Computed values

At the HSE06 on r2SCAN geometries level, an O atom (bonded to 1 In, 1 Ga and 2 Zn; 3.43 Å from the defect) at an O vacancy (charge +2; the missing O was bonded to 1 Ga and 3 Zn; nearest metals Zn at 2.1 Å, Zn at 2.6 Å, Zn at 2.7 Å, Ga at 2.9 Å and In at 3.5 Å) in InGaZnO₄ in the amorphous phase (remark: such values missed their lab check; a learned potential made the glass) shows a ¹⁷O quadrupole coupling C_Q (eQV_zz/h) of 2.02 MHz.